Simulation summary

crystal  system  theory  remark  result
gaseous GeH(NH2)3  name: triaminogermane  ωB97X-D3(BJ)  -  central atom–ligand distance d(Ge–H) 1.540 Å; central atom–ligand distance d(Ge–N) 1.835 Å; smallest H–Ge–N bond angle 106 deg; largest H–Ge–N bond angle 120 deg; min ∠N-Ge-N 103 deg; maximum bond angle θ(N-Ge-N) 121 deg
gas-phase reaction ZnF2 + NH3 → ZnF(NH2) + HF  -  ωB97M(2)//PBE0-D3(BJ)  not checked against measurements  molar enthalpy of reaction, Δ_rH_m, at 298 K 36.7 kJ/mol
near-interfacial V_O in an amorphous Al<sub>2</sub>O<sub>3</sub>/InGa<sub>3</sub>Zn<sub>2</sub>O<sub>8</sub> bilayer, both layers amorphous  0.4 Å into the amorphous Al2O3 from interface 2, total charge +2, reaction: H in the O vacancy + H on a nearby anion → the vacancy + H2  r2SCAN meta-GGA  one path at one site in one model; the H2 is bound to the site; an end point may not be fully relaxed; a doubtful saddle; no saddle lies above both ends; more than one step, with one saddle converged; the path dips below its start; the reactants have a lower arrangement; not checked against measurements  forward barrier height 0.53 eV
neutral Se atom interacting with a neutral Y atom in vacuum  lowest-lying state found, central collision (b = 0), energy in the centre-of-mass frame  scalar-relativistic Hartree-Fock  not checked against measurements  minimum internuclear distance at a collision energy of 1000 eV 0.622 Å; minimum internuclear distance at a collision energy of 3000 eV 0.4414 Å